DFT results

Within rev-vdW-DF2, gaseous Ti2(OiPr)6Cl2 in the saturated vapor over solid Ti2(OiPr)6Cl2 (molecular crystal, space group P43212, 4 formula units per primitive cell) (remark: this method missed its lab check on differences between like compounds; melting and decomposition are ignored; this method overstates metal-organics' vapor pressures, on average over tenfold; a very soft mode may overstate the entropy and pressure; this functional's sublimation energies depend on the pseudopotentials) is found to have a mole fraction (at the temperature where the vapor pressure is 1 Torr) of 2.3e-06.

interstitial H in loosely packed, low-density amorphous InGaZnO4 (5.53 g/cm³) (charge -1, as a hydroxyl whose O is bonded to Ga at 1.84 Å, Zn at 1.95 Å, with the next O 2.29 Å from H) was studied in r²SCAN (remark: a learned potential made the glass; this method's wavenumbers just missed their lab check), where its harmonic O-H stretch wavenumber equals 3789 cm-1, its O-H bond length equals 0.962 Å and its Bader charge of H equals 0.58 e.

Within ωB97M-V//PBE0-D3(BJ), the gas-phase reaction Rh(dmap)3 + H2 → RhH(dmap)2 + Hdmap (dmap: 1-dimethylamino-2-propoxo) (remark: not checked against measurements; oxidative addition wasn't searched) is found to have an activation enthalpy at 298 K (one step, from separated reactants) of 77.2 kJ/mol, a Gibbs energy of activation at 298 K and 1 bar (one step, from separated reactants) of 105 kJ/mol, a Gibbs energy of activation at 500 K and 1 bar (one step, from separated reactants) of 128 kJ/mol and a Gibbs energy of activation at 700 K and 1 bar (one step, from separated reactants) of 152 kJ/mol.

Se interstitial within a freestanding 1T-PtSe2 monolayer was studied in HSE (remark: depends on the cell's size; the same atoms are lower as another defect; a hybrid suits the metal reservoir poorly; not checked against measurements), where its formation energy when neutral (from solid Se) equals 3.10 eV, its formation energy when neutral (Pt-rich) equals 3.88 eV and its formation energy when neutral (Se-rich) equals 3.10 eV.

the H-loss channel forming ReO3⁻ in DEA to gaseous ReO3H was studied in r²SCAN-D4//ωB97X-D3(BJ) (remark: not checked against measurements), where its thermochemical threshold energy at 0 K equals 0.22 eV.

Within GGA-PBEsol, Ti-substituted Cu(100) with 25% Ti in the first atomic layer (remark: the added element's arrangement is assumed) is found to have a work function of 4.12 eV.

Within GGA-PBEsol, HfO2 (polar orthorhombic Pca2₁) doped with Co on 3.12% of the cation sublattice and charge-balanced by vacancies on 1.56% of O sites (stress-free, one quasi-random Hf31CoO63 cell, single domain, axis 1 the long one and 3 along the polarization as counted from fluorite) (remark: not checked against measurements) is found to have a piezoelectric constant e33 of -1.28 C/m², a piezoelectric constant e31 of -1.52 C/m², a piezoelectric constant e32 of -1.46 C/m², a piezoelectric constant e15 of -0.23 C/m² and a piezoelectric constant e24 of 0.64 C/m².

the reaction C2* → 2 C* on Al/Ni-terminated NiAl(110) was studied in harmonic transition-state theory on rev-vdW-DF2 (remark: this method missed its lab check on barriers; a much lower path may exist), where its log10 of the forward rate constant in s⁻¹ (200 °C) equals -7.2, its log10 of the forward rate constant in s⁻¹ (300 °C) equals -3.7, its log10 of the forward rate constant in s⁻¹ (400 °C) equals -1.2 and its log10 of the backward rate constant in s⁻¹ (300 °C, per site at unit coverages) equals -1.1.

The band of the symmetric N-H stretch of weakly hydrogen-bonded NH2 bonded to Si (9 modes per cell) on (0001) face of beta-Si3N4 carrying 6.0 NH2 sites and 6.0 NH sites per nm² (1.5 nm² cell) was studied in r²SCAN+rVV10 (remark: such values missed their lab check in r2SCAN+rVV10), where its harmonic wavenumber (intensity-weighted mean) equals 3499 cm-1 and its harmonic wavenumber with D in place of H equals 2529 cm-1.

Si–O bond cleavage in Si(NH2)3-OSiH3 (silicon oxynitride cluster model) by H2O in aqueous solution (3 further explicit waters, in pure water, associative path) was studied in ωB97M-V/SMD//B3LYP-D4 (remark: this method missed its lab check; in ωB97M-V/SMD it lies below a neighboring minimum, so is no barrier from that side), where its Gibbs energy of the second transition state relative to the separated reactants (2 H transfers, 25 °C) equals 68.8 kJ/mol.

Hf substituting for Al adjacent to the N self-interstitial in w-AlN (charge -2, Cs symmetry, local vibrational mode: the highest of 3) was studied in RPBE at r²SCAN's lattice, where its harmonic wavenumber (72-site cell, one k-point) equals 1051 cm-1.

A Ga atom (bonded to 3 As at 2.39 to 2.42 Å; 3.1 Å from the defect's centre; 6.1 Å into the In0.5Ga0.5As from the interface) at an As vacancy (charge +1; 7.9 Å into the In0.5Ga0.5As from the interface) in a stack of Al2O3 film on a cation-terminated (001) In0.5Ga0.5As substrate was studied in r²SCAN ΔSCF on HSE06 geometries (remark: atoms' shifts narrowly missed their lab check; one small model of the interface; the alloy is an ordered stand-in), where its core-level Ga 2p binding-energy shift (relative to the same atom without the defect) equals 0.65 eV.

Within ωB97M-V/C-PCM//B3LYP-D4, the cleavage of the Ge–H bond in the Ge(SiH3)2F–H cluster model of SiGe by HF2⁻ in aqueous solution (3 further explicit waters, etchant at 1 mol/L, direct path with no adduct) (remark: this method missed its lab check; the change with temperature is unreliable; ωB97M-V's barriers for Ge and SiGe are far above those from measured etch rates) is found to have a log10 of the Eyring rate per bond in s⁻¹ (80 °C, 1 mol/L of etchant) of -6.7.

gaseous SiCl3(OiPr) (name: trichloro(isopropoxy)silane) was studied in B2GP-PLYP-D3(BJ)//ωB97X-D3(BJ) (remark: not checked against measurements), where its vertical ionization energy equals 11.03 eV, its adiabatic ionization energy equals 10.12 eV, its adiabatic electron affinity equals 0.29 eV and its anion vertical detachment energy equals 2.52 eV.

Within HSE06 (partly with r²SCAN force constants) + T-matrix and Boltzmann transport, Zn substituting for C in 4H-SiC (4H polytype, hexagonal (h) C site, charge -1, 1 unpaired electron, no free-carrier scattering, 1e20 defects/cm³, averaged over directions) (remark: the same calculation in r2SCAN missed its lab check on dopants that give free carriers; the defect's scattering is probably a little low; leaves out scattering by the defect's spin or reorientation; rough, as its electronic state depends on the k-points) is found to have a lattice thermal conductivity at 300 K (free paths limited by boundaries to 20 nm) of 21.8 W/(m K), a lattice thermal conductivity at 300 K (free paths limited by boundaries to 100 nm) of 39.6 W/(m K) and a lattice thermal conductivity at 300 K (free paths limited by boundaries to 1000 nm) of 55.7 W/(m K).

Within harmonic transition-state theory on RPBE//rev-vdW-DF2, the Langmuir–Hinshelwood step acac(a) + NH3(a) → Hacac(a) + NH2(a) over Mo(110) (Hacac: acetylacetone (enol), acac: acetylacetonate) (remark: the barrier may be too low, as DFT didn't follow the whole path) is found to have a log10 of the forward rate constant in s⁻¹ (200 °C, per site at unit coverages) of -0.8, a log10 of the forward rate constant in s⁻¹ (300 °C, per site at unit coverages) of 1.4, a log10 of the forward rate constant in s⁻¹ (400 °C, per site at unit coverages) of 2.9 and a log10 of the backward rate constant in s⁻¹ (300 °C, per site at unit coverages) of 7.9.

Within ωB97M-V//ωB97X-D3(BJ), gaseous Hf(MeCp)(NMe2) (name: (dimethylamido)(methylcyclopentadienyl)hafnium) (remark: a ground state's spin is unsure; spin-contaminated) is found to have a ground-state spin multiplicity of 1.

Within ωB97M(2)//PBE0-D3(BJ), the gas-phase reaction Si(NHiPr)(NMe2)3 → Si(NMe2)3 + NHiPr (remark: not checked against measurements) is found to have a bond dissociation enthalpy at 298 K of 449.9 kJ/mol.

An O atom (in C4H11O3Si; bonded to C and Si) of the adsorbed product of the step O-Si(OEt)3* + H2O → O-Si(OH)(OEt)2* + EtOH (earlier: Si(OEt)4 binds at O-H and loses OEt as EtOH) on a-SiO2 (4.1 OH/nm²) (coverage 0.69 per nm²) was studied in r²SCAN ΔSCF on r²SCAN+rVV10 geometries (remark: its lab check passed, but had no case like this; one small patch, and a learned potential made the glass; the surface is metastable, as it has a lower form; the product may have lower forms), where its core-level O 1s binding energy (from the vacuum level of the adsorbate-free surface, calibrated to one measured line) equals 537.80 eV, its core-level O 1s binding-energy shift (relative to the substrate's own line) equals -0.41 eV, its initial-state part of the O 1s shift (relative to the substrate's own line) equals -0.65 eV and its final-state (screening) part of the O 1s shift (relative to the substrate's own line) equals 0.24 eV.

an extra Ga atom in amorphous Si3N4 (charge +1, mean over cells) was studied in HSE06 on r²SCAN geometries (remark: not checked against measurements; a learned potential made the glass; an electronic state is unsure; the guest binds to a flaw of the glass in some cells; a lower path may be missing), where its barrier to migrate 10 Å from its lowest site equals 4.55 eV.

Within HSE06+rVV10 on r²SCAN+rVV10 geometries, one W atom on free-standing monolayer h-BN with a four-atom hole (one N and its three neighbours) (where it lands, in a periodic sheet of 68 atoms) is found to have a highest filled level relative to the vacuum (on the atom's side) of -6.23 eV and a lowest empty level relative to the vacuum (on the atom's side) of -5.11 eV.

Within r²SCAN on r²SCAN+rVV10 geometries, the reaction Si-CH3 + H2O → Si-OH + CH4 of one molecule with one Si-CH3 bond in hydrogenated amorphous silicon carbonitride (SiCN:H) with 39% H (modelled as Si36N22C28H54) (at one 1.86 Å bond picked for a low transition state, with the attacked Si bonded to 3 N and 1 C, and the leaving C to 3 H and 1 Si at angles of 109°, 112° and 113° to the bond) (remark: not checked against measurements; the glass is a bond-switching model) is found to have an energy of the molecule beside the bond before it reacts (relative to the free gas and the empty glass) of -0.23 eV.

N substituting for O in periclase (MgO) (neutral, 1 unpaired electron) was studied in HSE, where its distance from N to Mg (the 6 nearest Mg) equals 2.13 Å and its stretching force constant between N and Mg (the 6 nearest Mg) equals 2.8 eV/Å².

A surface As atom (bonded to S and 2 Ga; level with the surface's top heavy atom; one of 4 alike) of GaAs(100)-(2×2), ending in As-S pairs was studied in r²SCAN+rVV10, where its bond length As-S equals 2.36 Å and its bond length As-Ga equals 2.52 Å.

Within r²SCAN+rVV10, adsorbed HBr on bare Ta(110) (coverage 0.81 per nm², intact) (remark: at best metastable, as a reacted form is lower in r2SCAN+rVV10) is found to have a net Bader charge on the adsorbate of -0.04 e and a work function change on adsorption of -0.54 eV.

Within r²SCAN+rVV10, monoclinic Hf0.5Zr0.5O2, space group P21/c, doped with lutetium (6.25% of cation sites) and containing 1.56% compensating oxygen vacancies (stress-free, one quasi-random Hf15Zr15Lu2O63 cell) is found to have a mean Born effective charge of Lu of 3.78 e, a mean Born effective charge of Hf of 5.14 e, a mean Born effective charge of Zr of 5.23 e and a mean Born effective charge of O of -2.59 e.

Within PBEsol + Boltzmann transport with a constant mean free path, lutetium nickel silicide (LuNiSi2) in No. 63 (r2SCAN structure, axes a < c < b) (remark: the same calculation in r2SCAN missed its lab check; a component's sign depends on the scattering that is assumed) is found to have an ordinary weak-field Hall coefficient at 295 K (negative if electron-like) (field along a) of 3.07 ×10⁻¹⁰ m³/C, an ordinary weak-field Hall coefficient at 295 K (negative if electron-like) (field along b) of 0.652 ×10⁻¹⁰ m³/C, an ordinary weak-field Hall coefficient at 295 K (negative if electron-like) (field along c) of 0.610 ×10⁻¹⁰ m³/C and an ordinary weak-field Hall coefficient at 295 K (negative if electron-like) (averaged over directions) of 1.44 ×10⁻¹⁰ m³/C.

Within r²SCAN+rVV10, the band of the bend of SiH bonded to Ge (mixed with the bend of SiH bonded to three Si; one mode per cell) at the reacting site after the step SiH3* → SiH* + H2(g) (at two bonded surface atoms (Ge-SiH3 and Ge-H)) on otherwise H-covered Si(110) (1.3 nm² cell) (remark: the product may have lower forms) is found to have a harmonic wavenumber of 616 cm-1 and a harmonic wavenumber with D in place of H of 446 cm-1.

Within r²SCAN-D4//ωB97X-D3(BJ), the gas-phase dissociative electron attachment e⁻ + TiEtCl3 → TiCl3 + C2H5⁻ (remark: not checked against measurements) is found to have a thermochemical threshold energy at 0 K of 2.60 eV.

F on O's site next to interstitial N in monoclinic HfO2 in P21/c (charge +1, spin 1/2, on the O site with 3 Hf at a mean 2.08 Å, about C1 symmetry, nucleus: Hf with 6 O at 2.11 to 2.21 Å, 1 N at 2.20 Å and 1 F at 2.26 Å, 2.2 Å from the atom with the most spin) was studied in DD-PBE0 on HSE06 geometries (remark: this charge is never the stable one), where its net spin on the atom (in its Voronoi cell) equals -0.004 electrons.

the reaction Mo((CH3)3CN)2(HN(CH3)2)(NH)* → Mo((CH3)3CN)2(NH)* + HN(CH3)2* on Mo/N-terminated β-Mo2N(001) was studied in rev-vdW-DF2 (remark: this method missed its lab check), where its activation barrier from the adsorbed reactant equals 0.29 eV.

Within GGA-PBEsol, Cl at the coincidence interface of Rh(111) with N-terminated TiN(111) (one solute atom per 1.00 nm², matched at 16:13 surface cells, rotated by 13.9°, TiN strained by -0.4% and -0.4%) (remark: the same calculation in r2SCAN missed its lab check; an idealized interface, with no sites tried inside the TiN) is found to have a Rice-Wang change in the work of separation per solute atom (negative if embrittling) (solute on the Rh fracture surface) of -3.56 eV.